Calculations on TiSiO4 (space group F-43m) with rigid-ion Morse (force field) (remark: without LO-TO splitting) yield a top zone-centre optical mode of 1057 cm^-1. Calculations on IrRu2 (space group P-6m2) with GGA-PBEsol (remark: without LO-TO splitting) yield a top zone-centre optical mode of 266 cm^-1. Calculations on CoFeWSi (space group F-43m) (in the NbFeCoSi lattice) with BEEF-vdW (remark: without LO-TO splitting) yield a top zone-centre optical mode of 270 cm^-1. With HSE, we obtain for MoAs2 (molybdenum diarsenide) (space group P6_3/mmc) (remark: without LO-TO splitting) a top zone-centre optical mode of 387 cm^-1. Calculations on Rb2GeSeTe (space group P2_1/m) with PET-OMat-S (machine-learned potential) (remark: without LO-TO splitting) yield a top zone-centre optical mode of 241 cm^-1. With GGA-PBEsol, we obtain for PbMnY (space group P6_3/mmc) (remark: without LO-TO splitting) a top zone-centre optical mode of 193 cm^-1. Calculations on ordered AgGaS1.5Te0.5 (space group C2) (+3% biaxial strain parallel to (001), zero out-of-plane strain) with HSE (remark: without LO-TO splitting) yield a top zone-centre optical mode of 317 cm^-1. With Stillinger-Weber (force field), we obtain for ordered HgS0.25Se0.25Te0.5 (space group R3m) (remark: without LO-TO splitting) a top zone-centre optical mode of 324 cm^-1. Calculations on D022 VPd3 (space group I4/mmm) (-2% biaxial strain in the (001) plane) with MEAM (force field) (remark: without LO-TO splitting) yield a top zone-centre optical mode of 265 cm^-1. Calculations on CsIrO2 (space group R-3m) with SevenNet-l3i5 (machine-learned potential) (remark: without LO-TO splitting) yield a top zone-centre optical mode of 494 cm^-1. Calculations on Hf2VS3Se3 (space group P3m1) (on the lattice of Hf2SnS3Se3) with rVV10 (remark: without LO-TO splitting) yield a top zone-centre optical mode of 288 cm^-1. Calculations on Hg2SrSi2 (space group I4/mmm) with HSE (remark: without LO-TO splitting) yield a top zone-centre optical mode of 222 cm^-1.